We ran r2SCAN on Bi2 O6 Te1 in P4₂/mnm and found that its volumetric mass density is 7.98 g/cm3, its signed distance to the hull of all other phases (positive above) is 86 meV/atom and its cohesive energy of the solid is 3.83 eV/atom.
When Ag1 Bi16 La1 Lu14 O48 in P1 (nonmagnetic calculation) is calculated with r2SCANh, the volumetric mass density is 9.10 g/cm3.
When Ca1 Na4 O12 P3 Sc1 in R3c is calculated with HSE06, the calculated VBM–CBM gap is 6.34 eV.
When PbNd6O4(PO4)4 in P-1 is calculated with HSE06, of the electrons alone, at long wavelengths, the optical refractive index is 1.834 and the birefringence magnitude is 0.031.
When Cd1 La1 Nb1 O7 Ti1 in Imma (ion: O, by: vacancy, directions: 1) is calculated with a learned potential (on structures that it relaxed and DFT didn't), the ML-potential V_O hopping barrier E_mig for the easiest percolating pathway is 0.72 eV.
We ran r2SCAN+rVV10 on B26 Be2 Hf1 Mg3 in P1̄ and found that its K0 is 180 GPa.
When Ge1 Hf1 Pt1 in P6₃mc is calculated with r2SCAN, the calculated VBM–CBM gap is 0.00 eV.
We ran HSE06 on Ca1 O2 in C2/c and found that its calculated direct gap Eg^dir is 5.89 eV.